DFT results

According to PBEsol, randomly placed Si atoms on W sites in W (space group Im-3m) (3.0 per 100 lattice sites) has a density of 19.3 g/cc and a relative volume difference from the pristine crystal with the same number of sites (uncertain by 0.5 percentage points or more) of -0.6 %.
According to PBE0-D3(BJ)//ωB97X-D3(BJ), dissociative electron attachment to gas-phase SiF(SH) yielding F⁻ and Si(SH) (remark: not checked against measurements) has a 0 K thermochemical limit for the reaction of 2.69 eV.